V_O with NH added, near the amorphous Al2O3/amorphous InGaZnO4 interface, at a depth of 1.5 Å in amorphous InGaZnO4 from interface 1
functional: r²SCAN
remark: one site in one model; a metastable level in HSE06; the glass itself may hold the carrier; the same calculation in HSE06 missed its lab check
defect level (+3/+2) above EV of a-InGaZnO4: 0.13 eV
defect level (+1/0) above EV of a-InGaZnO4: 0.29 eV

V_O–N complex (2 N in place of 2 O next to the vacancy) near the a-SiO2/a-InGaZnO4 interface in model 2, at a depth of 0.4 Å in amorphous SiO2 from interface 1
functional: r²SCAN
remark: one site in one model; one charge is only metastable; the same calculation in HSE06 missed its lab check
defect level (-1/-2) above EV of a-InGaZnO4: 1.96 eV